Simulation summary

With r2SCAN+rVV10, we obtain for orthorhombic FeZn2 (Cmcm) a net magnetization of 0.85 μ_B/atom. Calculations on tetragonal Hf2SiGeO8 (I-4m2) with DD-r2SCANH yield a calculated electronic band gap of 8.08 eV.